{"compound": "tetragonal InAg2Zr", "space_group": "P4mm, #99", "system": "neutral In antisite on the Zr site, supercell size: 32 atoms", "method": "r²SCAN", "D(E) averaged from about 0.4 eV below to about 0.4 eV above EF [states/eV per atom]": 0.485}
{"compound": "CaPt2ZnSi", "space_group": "P4/nmm", "system": "neutral Zn vacancy, 30-atom cell", "method": "GAM", "D(E) averaged from about 0.4 eV below to about 0.4 eV above EF [states/eV per atom]": 0.457}
{"compound": "cubic TcCa2LiH6", "space_group": "Fm-3m, #225", "system": "substitutional Mo impurity at the Tc site, 1 of 4 replaced", "method": "PBEsol+DMFT", "max. long-lived d moment (PM state) [Bohr magnetons]": 0.980, "largest unscreened (instantaneous) d-shell local moment [Bohr magnetons]": 1.610}
{"compound": "cubic PtCaP", "space_group": "P2_13, #198", "system": "(001) facet, 9.3 Å slab", "method": "TASK", "vacuum work function [eV]": 3.60}
{"compound": "tetragonal AlMo2W", "space_group": "P4_2/mmc, #131", "system": "neutral O at an interstitial site, relative to the pure elements, supercell of 32 atoms", "method": "r²SCAN", "ΔEf [eV]": 0.23}
{"compound": "tetragonal Ni2CuTi5", "space_group": "I4/mmm, #139", "method": "r2SCAN+rVV10", "formation enthalpy [eV per atom]": -0.11}
{"compound": "tetragonal CoRhSrSi2", "space_group": "I-4m2, #119", "system": "substitutional Sn impurity at the Si site, 1 of 10 replaced", "method": "rVV10", "D(E) averaged from about 0.4 eV below to about 0.4 eV above EF [states/eV per atom]": 0.465}
{"compound": "monoclinic Y4GeBi2Te", "space_group": "P2/m, #10", "system": "neutral Bi vacancy defect (site 1 of 2), supercell size: 32 atoms", "method": "r²SCAN", "average outward displacement of the defect's nearest neighbors [Å]": -0.043, "largest atomic shift in the host crystal [Å]": 0.062}
{"compound": "VPt7", "space_group": "I4/mmm", "method": "MS1", "remark": "doubtful: it includes the strain energy of another functional's geometry", "formation enthalpy [eV per atom]": -0.32}
{"compound": "trigonal V2NbTa3C6", "space_group": "P3m1, #156", "system": "neutral C vacancy defect (site 4 of 6), relative to the pure elements, supercell of 48 atoms", "method": "PET-OMAD-S (machine-learned potential)", "ΔEf [eV]": -0.10}
{"compound": "tetragonal Ge3Sn5", "space_group": "I-42m, #121", "method": "PBEsol", "D(E) averaged from about 0.4 eV below to about 0.4 eV above EF [states/eV per atom]": 0.085}
{"compound": "cobaltite (cobalt sulfarsenide)", "system": "(010) facet, 5.5 Å slab", "method": "r²SCAN", "EA [eV]": 4.65}
{"compound": "monoclinic Ta2AlLaO8", "space_group": "Cm, #8", "system": "neutral Ta vacancy defect (site 1 of 2), supercell size: 24 atoms", "method": "PBEsol", "highest spin magnetic moment among all atomic sites [Bohr magnetons]": 0.639}
{"compound": "Y2IrSi2", "system": "(100) film, about 13 Å thick (on the ordered crystal's own axes)", "method": "HISS+SOC", "calculated bandgap [eV]": 0.00}
{"compound": "monoclinic Rh2YMgSi2", "space_group": "C2/m, #12", "method": "r²SCAN", "a [Å]": 7.232, "unit cell dimension b [Å]": 4.179, "lattice constant c [Å]": 6.666, "crystal density [g/cm3]": 6.185, "nearest-neighbor distance averaged over all atoms [Å]": 2.577, "average distance from Si to its 4 nearest neighbors [Å]": 2.468}
{"compound": "orthorhombic Ti2CaN3", "space_group": "Immm, #71", "system": "(010) facet, 4.1 Å slab", "method": "r²SCAN", "surface energy [J/m2]": 1.40}
{"compound": "CaCuAl", "space_group": "Pnma", "system": "(100) surface, 7.0 Å film", "method": "PET-OMat-S (machine-learned potential)", "surface energy [J/m2]": 0.93}
{"compound": "rhombohedral NbRuO4", "space_group": "R-3m, #166", "system": "neutral Nb antisite on the Ru site, relative to the pure elements, supercell of 24 atoms", "method": "vdW-DF-C09", "remark": "doubtful: it includes the strain energy of another functional's geometry", "ΔEf [eV]": -4.77}
{"compound": "monoclinic BiCaO2Cl", "space_group": "P2_1/m, #11", "system": "(010) facet, 4.1 Å slab", "method": "vdW-DF3-opt1", "remark": "doubtful: it includes the strain energy of another functional's geometry", "surface energy [J/m2]": 0.61}
{"compound": "monoclinic Cu3Ag5", "space_group": "C2/m, #12", "method": "r²SCAN", "formation enthalpy [eV per atom]": 0.07}
{"compound": "tetragonal Sn3CdTe4", "space_group": "P4/mmm, #123", "system": "substitutional Sb impurity at the Sn site (site 1 of 2), 1 of 12 replaced", "method": "r2SCAN+SOC", "remark": "doubtful: it includes the strain energy of another functional's geometry", "substitution energy [eV]": 0.74}
{"compound": "hexagonal AlNiTh", "space_group": "P-62m, #189", "system": "(10-10) facet, 18.0 Å slab", "method": "r²SCAN", "D(E) averaged from about 0.2 eV below to about 0.2 eV above EF [states/eV per atom]": 0.542}
{"compound": "monoclinic Sn3ZrS7Se", "space_group": "Pm, #6", "system": "atomically thin sheet, number of layers: 1", "method": "HLE17", "IP [eV]": 7.78}
{"compound": "Ru2Rh3Pt4", "space_group": "C2/m", "method": "BEEF-vdW", "D(E) averaged from about 0.2 eV below to about 0.2 eV above EF [states/eV per atom]": 1.304}
{"compound": "rhombohedral SnPbAg2Cl6", "space_group": "R3, #146", "system": "neutral Ag antisite on the Cl site (site 2 of 2), supercell size: 30 atoms", "method": "PBE0", "calculated maximum gap around the Fermi energy [eV]": 2.835, "calculated energy gap between occupied and unoccupied states [eV]": 2.835}
{"compound": "Ti2Co3NiAl10", "space_group": "Amm2", "method": "rVV10", "D(E) averaged from about 0.4 eV below to about 0.4 eV above EF [states/eV per atom]": 0.462}
{"compound": "In6N2P3Sb", "space_group": "Pm", "system": "Se substituting for P (site 3 of 3), 1 in 6", "method": "OFR2", "D(E) averaged from about 0.4 eV below to about 0.4 eV above EF [states/eV per atom]": 0.144}
{"compound": "HfNAt", "system": "substitutional C impurity at the N site in a sheet, 1 of 8 replaced", "method": "PBEsol", "substitution energy [eV]": 3.62}
{"compound": "V5GaGe2", "space_group": "I4/mcm", "system": "(101) surface, 6.4 Å film", "method": "r²SCAN", "surface energy [J/m2]": 2.18}
{"compound": "tetragonal Al3CoRu2", "space_group": "P4/mmm, #123", "system": "neutral Al vacancy defect (8-fold site), supercell size: 24 atoms", "method": "r²SCAN", "D(E) averaged from about 0.4 eV below to about 0.4 eV above EF [states/eV per atom]": 0.793}
{"compound": "tetragonal Ni2Hf2Mg", "space_group": "P4/mbm, #127", "system": "(100) facet, 3.6 Å slab", "method": "HSE06", "D(E) averaged from about 0.2 eV below to about 0.2 eV above EF [states/eV per atom]": 0.664}
{"compound": "orthorhombic Ir5Mn", "space_group": "Cmmm, #65", "system": "(010) facet, 22.7 Å slab", "method": "PBEsol", "calculated bandgap [eV]": 0.00}